1. Mg2CuAgSb2 (P-4m2): r2SCAN+D4 (remark: doubtful: it includes the strain energy of another functional's geometry) energy of mixing ΔE_mix (reference states: MgAgSb and MgCuSb, both in space group F4̄3m) 5.683 meV/atom